Simulation summary

Q: What does HISS give for a (110)-oriented surface of Co₄ZnGa₃ (P4/mmm) (4.0 Å thick)?
A: The magnetic moment is 0.8 μB/atom.